Simulation summary

Zn$_7$Al (P$\bar{6}$m2), point defect Hg$_{Zn}$ (site 3 of 3), 1 out of 21
functional: HISS
density of states within about 0.4 eV of the Fermi level: 0.171 states/eV per atom

tetragonal SRO (I4/mcm), point defect In$_{Sr}$, 1 out of 8
functional: r2SCAN
lattice constant a: 5.506 Å
lattice constant c: 7.929 Å
mean distance from the doped site to its 12 nearest neighbours: 2.726 Å
change in volume per atom: -0.890 %

Al$_5$As$_3$Se$_3$ (Pm), point defect As$_{i}^{0}$, 33-atom cell, μ$_i$ = μ$_i$(pure element)
functional: r2SCAN
formation energy: 2.34 eV

SrCaU2O8 (P2/m), neutral O vacancy (site 3 of 4), 24-atom cell
functional: r2SCAN
net spin moment of the cell: 2 μB
largest spin moment on one atom: 0.798 μB

(0001)-oriented Mn$_3$C$_2$ surface (R$\bar{3}$c), 6.6 Å slab
functional: PBEsol
theoretical band gap: 0.00 eV

(110)-oriented Pt$_2$ZnSi$_2$ surface (C2/m), 12.4 Å slab
functional: optB88-vdW
remark: doubtful: it includes the strain energy of another functional's geometry
surface energy: 1.48 J/m²

FeB4O7 (Cmcm), Al substituting for Fe, 1 in 4
functional: r2SCAN
net spin moment of the cell: 11 μB

Zr$_2$PbC MAX phase
functional: LDA
density of states within about 0.4 eV of the Fermi level: 0.424 states/eV per atom